(001) Fe1 Ni1 surface [P2/m, no. 10], 6.2 Å thick film by DFT (PBE) → magnetic moment per atom 1.73 Bohr magnetons per atom
Nb1 O2, two-dimensional crystal by DFT (PBEsol) → cell parameter a 2.946 Å, nearest-neighbor distance averaged over all atoms 2.064 Å, vertical height h between the lowest and highest atoms 2.340 Å, average distance between Nb and its 6 nearest neighbours 2.064 Å